compound	space group	method	ΔEf [eV atom⁻¹]
IrPdSi2	Pmc21	LAK	-0.55